{"formula": "CoPt4", "case": "(10-11) film, about 7 Å thick ({733} on the underlying cubic axes), with Ir for the outermost Pt", "xc": "DFT (LDA)", "near-Fermi-level density of states (DOS, window half-width ≈ 0.2 eV) [states/eV per atom]": 1.624, "degree of spin polarisation around EF [%]": -9.85, "largest single-site spin moment (m_max) [Bohr magnetons]": 1.814}
{"formula": "Ti₁₀Ge₃Si₃", "sg": "P-62m", "case": "Ni dopant on a Si site (NiSi), 1 in 6", "xc": "DFT (PBEsol)", "near-Fermi-level density of states (DOS, window half-width ≈ 0.4 eV) [states/eV per atom]": 0.791}
{"formula": "Sn₄AgPt₃Sr₂", "sg": "P-4m2", "case": "neutral Ag-on-Pt antisite (AgPt) (4-fold site), 30-atom cell", "xc": "r2SCAN+D3(BJ)", "near-Fermi-level density of states (DOS, window half-width ≈ 0.4 eV) [states/eV per atom]": 0.402}
{"formula": "Ga₂MnS₂Se₂", "sg": "P1", "case": "neutral Se-on-S antisite (SeS) (site 1 of 2), 35-atom cell", "xc": "hybrid DFT (HSE06)", "avg. 1NN radial relaxation around the defect (+ outward, − inward) [Å]": 0.061, "maximum host-atom displacement Δr_max [Å]": 0.098}
{"formula": "InCuNi₄", "sg": "F-43m", "case": "neutral H in an interstitial position (Hᵢ), 24-atom cell, from the pure elements", "xc": "vdW-DF3-opt1", "remark": "not the ground state; doubtful", "energy of formation [eV]": 0.04}
{"formula": "Fr4TiSe4", "sg": "I-42m", "case": "neutral Fr vacancy, 36-atom cell", "xc": "vdW-DF2", "remark": "doubtful: the moment doesn't fit the electron count, so bands are partly filled on this k-mesh", "net spin magnetic moment per cell [Bohr magnetons]": 0.606, "largest single-site spin moment (m_max) [Bohr magnetons]": 0.082}
{"formula": "CsCl-type AlSc", "xc": "HSE03", "theoretical band gap [eV]": 0.00}
{"formula": "Ti₂NbHf₃C₆", "sg": "C2/m", "case": "neutral Hf-on-Ti antisite (HfTi), 24-atom cell, from the pure elements", "xc": "DFT (r2SCAN)", "energy of formation [eV]": -0.16}
{"formula": "MgSb₂F₈", "sg": "C2/m", "case": "free-standing 2D crystal, 2 layers", "xc": "SCAN+rVV10", "theoretical minimum direct energy gap [eV]": 5.472}
{"formula": "Ag₂CuSc₃Se₆", "sg": "P-31m", "xc": "MACE-MPA-0 (machine-learned potential)", "compression modulus [GPa]": 67}
{"formula": "tribarium silicate (Ba₃SiO₅)", "sg": "I4/mcm", "xc": "HSE12", "theoretical maximum gap around the Fermi energy [eV]": 5.425, "theoretical E_LUMO − E_HOMO [eV]": 5.425}
{"formula": "RbK2P", "sg": "Fm-3m", "case": "(110) surface, 11.2 Å film", "xc": "r2SCAN+SOC", "theoretical minimum direct energy gap [eV]": 0.605}
{"formula": "TaNb2AlB8", "sg": "P6/mmm", "xc": "DFT (r2SCAN)", "near-Fermi-level density of states (DOS, window half-width ≈ 0.4 eV) [states/eV per atom]": 0.239}
{"formula": "Cd₄SSe₂Te", "sg": "Pma2", "case": "In dopant on a Cd site (InCd) (next to 1 S, 1 Se and 2 Te), 1 in 16", "xc": "PET-OMAD-S (machine-learned potential)", "energy of substitution [eV]": 0.29}
{"formula": "PdNiF₁₀", "sg": "P-1", "xc": "r2SCAN+D3(BJ)", "remark": "doubtful: it includes the strain energy of another functional's geometry", "ΔHf [eV atom⁻¹]": -1.14}
{"formula": "ZnCuBa₂", "sg": "P6₃/mmc", "case": "Fe dopant on a Cu site (FeCu), 1 in 8", "xc": "hybrid DFT (HSE06)", "remark": "doubtful", "energy of substitution [eV]": 1.13}
{"formula": "MoWZrS₆", "sg": "Cm", "xc": "HSE06+D3", "theoretical band gap [eV]": 0.68}
{"formula": "Sc2Mn2Ga2C", "sg": "C2/m", "xc": "MACE-MPA-0 (machine-learned potential)", "average volume per atom [Å³/atom]": 14.7}
{"formula": "Mg2Sc3Pd4", "case": "(0001) film, about 9 Å thick (on the ordered crystal's own axes), with Hf for the outermost Sc", "xc": "DFT (r2SCAN)", "electron work function [eV]": 2.98}
{"formula": "La₂O", "sg": "P4/mmm", "case": "N dopant on an O site (NO), 1 in 8", "xc": "SevenNet-l3i5 (machine-learned potential)", "energy of substitution [eV]": 3.07}
{"formula": "AgAu₂PdBa₆", "sg": "R3", "case": "neutral Ag-on-Au antisite (AgAu) (next to 6 Ba and 1 Pd), 30-atom cell", "xc": "DFT (PBEsol)", "near-Fermi-level density of states (DOS, window half-width ≈ 0.4 eV) [states/eV per atom]": 0.738}
{"formula": "Sn₂Hg₃Rb₂S₈", "sg": "P-1", "xc": "DFT (r2SCAN)", "compression modulus [GPa]": 16}
{"formula": "SnSi₃Ge₄", "sg": "Fmm2", "case": "neutral missing Sn atom (VSn), 32-atom cell, from the pure elements", "xc": "DFT (r2SCAN)", "energy of formation [eV]": 2.90}
{"formula": "In₃AlSc₄Y₂N₁₀", "sg": "C2", "xc": "SevenNet-0 (machine-learned potential)", "ΔHf [eV atom⁻¹]": -1.12}